{"compound": "GaAl2P3", "space_group": "Imm2", "system": "using the GaAl2As3 cell parameters", "method": "GLLB-SC", "computed lowest direct bandgap [eV]": 3.119}
{"compound": "KSrH3", "space_group": "Pm-3m", "method": "HSE06@PBE", "computed lowest direct bandgap [eV]": 2.742}